Computed values

HSE06-D3//r²SCAN+rVV10 predicts that CF2 on the fluorinated rutile TiO2(110) surface carrying 5.2 terminal and 5.2 bridging F atoms per nm² (non-dissociative adsorption, θ = 0.87 nm⁻²) (remark: not checked against measurements; depends on the slab's thickness; the surface is metastable, as it has a lower form; at best metastable, as a reacted form is lower in r2SCAN+rVV10) has an adsorption energy (negative if bound) of -0.19 eV.
RPBE-D3//r²SCAN+rVV10 gives SiMe3(OEt) adsorbed on Si(100)-(2×1), with one H on each dimer atom (non-dissociative adsorption, θ = 0.85 nm⁻²) (remark: not checked against measurements) an adsorption energy (negative if bound) of -0.40 eV.
r²SCAN+rVV10 gives acetone adsorbed on bare α-Al2O3(0001) (non-dissociative adsorption, θ = 0.73 nm⁻²) an adsorption energy (negative if bound) of -1.75 eV.
RPBE-D3//r²SCAN+rVV10 predicts that MeOH adsorbed on amorphous SiO2 with 2.1 OSiMe3 and 2.1 OH per nm² (non-dissociative adsorption, θ = 0.69 nm⁻²) (remark: not checked against measurements; distant slab atoms move, so it may depend on the cell's size; one small patch, and a learned potential made the glass; the surface is metastable, as it has a lower form) has an adsorption energy (negative if bound) of -0.63 eV.